1. Ca5Zn2Al (Fmmm), neutral Zn-on-Al antisite, 32-atom cell: PBEsol density of states within about 0.4 eV of the Fermi energy 0.900 states/eV per atom
2. (100) Y4CS3 surface (I4/mmm), 8.1 Å thick film: PBEsol (remark: doubtful) density of states within about 0.2 eV of the Fermi energy 0.240 states/eV per atom
3. Hf2Pt2AlSb (Fdd2), neutral Hf vacancy defect, 24-site supercell: AM05 calculated widest band gap in the vicinity of the Fermi level 0.787 eV, calculated energy gap between occupied and unoccupied states 0.000 eV
4. ScAsTe (P4/nmm), Si substitutional on As, 1/8 substitution: BEEF-vdW density of states within about 0.4 eV of the Fermi energy 0.331 states/eV per atom
5. ZrV2Ga4 (I4/mmm): r2SCAN cell volume per atom 15 Å^3/atom
6. Ba3Hf3AsP5 (Cm): HSE06 density of states within about 0.4 eV of the Fermi energy 0.100 states/eV per atom, mixing enthalpy with respect to R-3m BaHfAs2 and R-3m BaHfP2 1.746 meV per atom
7. Ti3Ge (Cmcm): PET-MAD-S 1.6 (machine-learned potential) isotropic shear modulus μ (Hill approximation) 49.01 GPa, aggregate Young's modulus Y (VRH) 129.8 GPa, isotropic Poisson ratio (VRH) 0.325, longitudinal acoustic velocity (polycrystalline average) 5.794 km s⁻¹, polycrystalline transverse sound velocity 2.953 km s⁻¹, θ_D from elastic constants 391.2 K
8. BaScO3 (Pm-3m), Bi substitutional on Sc, 1/8 substitution: LDA density of states within about 0.4 eV of the Fermi energy 0.852 states/eV per atom
9. (100) MgCu2SiSe4 surface (I-42m), 8.5 Å thick film: PBEsol (remark: doubtful: the cells may differ in a second way, such as a distortion that only some of them made, so their differences needn't come from the stated change) surface energy γ 0.8 J/m2
10. (11-20) V2IrC surface (R3m), 4.2 Å thick film: r2SCAN surface energy γ 3.3 J/m2
11. VOF2 (Imm2), nanosheet, N = 3 layers: HSE06+D3 cleavage energy 0.2 J/m2
12. Nb2RuSi2 (C2/m), neutral Ru vacancy defect, 30-site supercell: r2SCAN average outward relaxation of the first-neighbor shell around the defect -0.230 Å, largest host-atom relaxation distance 0.240 Å
13. Ge15C (P1), neutral Ge vacancy defect (site 3 of 15), 32-site supercell: LDA density of states within about 0.4 eV of the Fermi energy 0.193 states/eV per atom
14. Ti4CoAl3 (Cm), Ir substitutional on Co, 1/5 substitution: HSE06 density of states within about 0.4 eV of the Fermi energy 0.548 states/eV per atom
15. (10-10) Fe7Co2 surface (P-3m1), 6.9 Å thick film: r2SCAN surface energy γ 2.8 J/m2
16. Hf2S2SeTe (P1), P substitutional on S (site 2 of 4), 1/8 substitution: r2SCAN+D3(BJ) energy of substitution 2.5 eV